Compound	Space group	System	Functional	Remark	Result
Ba2Nb2O7	C2/m, no. 12	uniaxial [010] strain of +1.5%	r2SCAN	-	lowest optical phonon frequency at Γ (imaginary shown as negative) 55.33 1/cm; relative permittivity εr (electronic contribution, averaged over directions) 3.097; n_avg (long-wavelength limit, mean over directions) 1.760
Sc3CoNiPt	I4/mmm, no. 139	-	r2SCAN	-	electronic density of states near the Fermi level (within about 0.4 eV) 0.491 states/eV per atom; spin polarisation near the Fermi level 17.54 %; largest atomic spin magnetic moment 1.380 Bohr magnetons
InAl5N6	P31m, no. 157	-	r2SCAN	-	C33 372.6 GPa; C44 106.8 GPa; Voigt-Reuss-Hill Poisson ratio ν_VRH 0.254; calculated Vickers hardness (empirical relation) 17.76 GPa; polycrystalline longitudinal sound velocity 9.266 km s⁻¹; aggregate shear-wave velocity VS 5.324 km s⁻¹
MnZnGe	P4/nmm, no. 129	-	HSE06	not the ground state	cell volume per atom 17 Å³ per atom